First-principles data

[hybrid DFT (HSE06)] BiSbSTe2, neutral S vacancy (next to 2 Bi and 4 Sb) in a sheet, simulation box of 20 atoms: electron affinity = 3.91 eV
[HSE03] Pb2SeTe (R-3m), (11-20) surface, 4.4 Å film: electron affinity = 3.27 eV
[DFT (PBEsol)] brannerite-type thorium titanate, (010) face, 3.8 Å thick film: electron affinity = 3.68 eV
[SCAN] 2H-germanium, (11-20) face, H-terminated 12.2 Å slab: electron affinity = 3.50 eV
[DFT-LDA] cadmium hafnate (CdHfO3) (C2/m, no. 12), (001) face, 14.1 Å thick film: electron affinity = 4.04 eV
[DFT (PBEsol)] hafnium oxysulfide (HfOS) (P213, no. 198), (001) face, 5.7 Å thick film: electron affinity = 3.23 eV
[rSCAN] ordered Ga0.5Al0.5Sb (R3m, no. 160), (11-20) face, 11.0 Å thick film: electron affinity = 4.15 eV
[HSEsol] MgV2O6 (C2/m), (010) surface, 5.2 Å film: electron affinity = 4.73 eV
[hybrid DFT (HSE06)] GeCrTe3, sheet: electron affinity = 4.19 eV
[HSE06@PBE] ordered Hf0.5Zr0.5O2 (I41/a, no. 88), (110) face, 3.5 Å thick film: electron affinity = 1.61 eV
[DFT-LDA] Bi2Te3 (R-3m), sheet, 3 layers: electron affinity = 4.78 eV; vs experimental value: Bi2Te3 (R-3m): electron affinity 5.2 eV
[DFT (PBEsol)] anhydrite (CaSO4) (Cmcm), (001) surface, 10.5 Å film: electron affinity = 1.59 eV
[DFT (PBE)] Ba3Zn2As4 (C2/m, no. 12), (010) face, 4.5 Å thick film: electron affinity = 2.28 eV
[HSE06@PBE] Cd2ZnTe3 (P3m1, no. 156), (11-20) face, 4.6 Å thick film: electron affinity = 3.17 eV
[PBE+D3(BJ)] LaOBiS2 (P4/nmm, no. 129), nanosheet, thickness of 2 layers: electron affinity = 4.49 eV
[DFT (r2SCAN)] ZrO2 (Pnma), (001) surface, 19.4 Å film: electron affinity = 2.06 eV; vs experimental value: ZrO2 (phase not stated): electron affinity 2.07 eV
[DFT (PBEsol)] ordered Mg0.5Hg0.25Zn0.25Se (Cm, no. 8), (010) face, 4.2 Å thick film: electron affinity = 3.73 eV
[DFT (PBE)] SnS2, sheet: electron affinity = 5.24 eV
[DFT (PBE)] Mg2PCl (P-6m2, no. 187), (11-20) face, 13.4 Å thick film: electron affinity = 3.39 eV
[DFT (r2SCAN)] sodium hydrosulfide (NaHS) (P21/m, no. 11), (110) face, 8.7 Å thick film: electron affinity = 1.35 eV
[DFT (PBE)] GaAl2As3 (I-4m2, no. 119), (100) face, 4.0 Å thick film: electron affinity = 3.71 eV
[DFT (PBEsol)] ordered W0.5Mo0.5S1.5Se0.5 (Cm, no. 8), nanosheet, thickness of 3 layers (remark: doubtful): electron affinity = 5.03 eV
[HSE06@PBE] ordered W0.5Mo0.5Te2 (Pmmn, no. 59), nanosheet, thickness of 2 layers: electron affinity = 3.42 eV
[HSE06@PBE] lonsdaleite (C) (P63/mmc), (10-11) surface, 8.7 Å film, hydrogen-capped: electron affinity = 0.70 eV
[DFT (PBE)] RbScO2 (R-3m, no. 166), (11-20) face, 4.8 Å thick film: electron affinity = 1.30 eV
[DFT-LDA] zinc-blende cadmium sulfide, (110) face, 10.3 Å thick film: electron affinity = 4.32 eV; vs experimental value: CdS (P63mc): electron affinity 4.5 eV
[DFT (PBEsol)] CaHfO2F2 (R3m), (11-20) surface, 7.4 Å film: electron affinity = 1.17 eV
[DFT-LDA] Si2CGe (Pmn21), (100) surface, 10.2 Å film: electron affinity = 4.68 eV
[DFT (PBEsol)] Ga2PSb (Pmn21), (100) surface, 8.3 Å film: electron affinity = 3.91 eV
[RPBE+D3] wurtzite gallium phosphide, (11-20) face, 11.5 Å thick film: electron affinity = 3.76 eV; vs experimental value: GaP (F-43m): electron affinity 4 eV (300 K)
[rev-vdW-DF2] ordered Sn0.5Ge0.5S (Pmc21, no. 26), nanosheet, thickness of 3 layers (remark: doubtful): electron affinity = 3.38 eV
[r2SCAN+D3(BJ)-ATM] cesium oxide (Cs2O) (Pnnm, no. 58), (001) face, 10.5 Å thick film: electron affinity = 0.95 eV; vs experimental value: Cs2O (phase not stated): electron affinity 0.6 eV (approximate, layer in S-1 photocathode)